Computed values

## CaRh2B2 (Fddd)
TPSS results
density of states within about 0.4 eV of the Fermi level: 0.228 states/eV per atom

## Y5Ir2Sb (I4/mcm), La substituting for Y (3-fold site), 5% La
HSE12s results
density of states within about 0.4 eV of the Fermi level: 0.715 states/eV per atom

## Ti₃C₂Si MAX phase, molybdenum substituting for silicon, 1 in 8
HSE results
density of states within about 0.4 eV of the Fermi level: 0.284 states/eV per atom

## tetragonal Sr₂Pt₃NiAl₄ (P4̄m2, No. 115), neutral aluminum vacancy (site 2 of 3), 30-atom cell
r²SCAN results
density of states within about 0.4 eV of the Fermi level: 0.475 states/eV per atom

## tetragonal Sc₉ZrAl₂ (P4/mmm, No. 123), gallium substituting for aluminum, 1 in 4
EV93 results
density of states within about 0.4 eV of the Fermi level: 1.325 states/eV per atom

## Ca3In4Ge2 (P31m), neutral Ge interstitial, 27-atom cell
GGA-PBEsol results
density of states within about 0.4 eV of the Fermi level: 0.372 states/eV per atom

## orthorhombic Ti₃In (Cmcm, No. 63)
SCAN+rVV10 results
density of states within about 0.4 eV of the Fermi level: 1.184 states/eV per atom

## orthorhombic ZrTa₅Mo₆ (Immm, No. 71)
GGA-PBEsol results
density of states within about 0.4 eV of the Fermi level: 0.871 states/eV per atom
shear modulus (Hill average): 70.04 GPa
Young's modulus (Hill average): 190.8 GPa
Poisson's ratio (Hill average): 0.362
longitudinal speed of sound in a polycrystal: 4.963 km/s
transverse speed of sound in a polycrystal: 2.308 km/s

## monoclinic Sn₃PtS₅Te₃ (Cm, No. 8), aluminum substituting for tin (site 1 of 3), 1 in 6
optB88-vdW results
density of states within about 0.4 eV of the Fermi level: 0.240 states/eV per atom

## orthorhombic Y₇Co₂Te₂ (Imm2, No. 44)
GGA-PBEsol results
density of states within about 0.4 eV of the Fermi level: 0.910 states/eV per atom

## A15 niobium-tin (Pm3̄n, No. 223), palladium substituting for niobium, 1 in 24
r²SCAN results
density of states within about 0.4 eV of the Fermi level: 0.914 states/eV per atom

## orthorhombic MgCu₂O₄ (Imma, No. 74), nitrogen substituting for oxygen (next to 2 Cu and 2 Mg), 12.5% N
GGA-PBEsol results
remark: doubtful
density of states within about 0.4 eV of the Fermi level: 0.667 states/eV per atom
net spin moment of the cell: 2.169 μB
largest spin moment on one atom: 0.745 μB

## tetragonal BaPbTiNbO₆ (I4/mmm, No. 139)
rMS-RPBEl results
density of states within about 0.4 eV of the Fermi level: 0.240 states/eV per atom

## YV4Cu3O12 (Im-3)
GGA-PBEsol results
density of states within about 0.4 eV of the Fermi level: 0.380 states/eV per atom
largest spin moment on one atom: 0.000 μB

## tetragonal Sr₂MgIr₄Sb₃ (P4̄m2, No. 115)
r²SCAN+SOC results
density of states within about 0.4 eV of the Fermi level: 0.482 states/eV per atom

## rhombohedral LiSr₃IrO₆ (R3̄c, No. 167), barium substituting for strontium, 1 in 12
GGA-PBEsol results
density of states within about 0.4 eV of the Fermi level: 0.399 states/eV per atom
spin polarisation near the Fermi level: -47.84 %
net spin moment of the cell: 7.975 μB
largest spin moment on one atom: 0.896 μB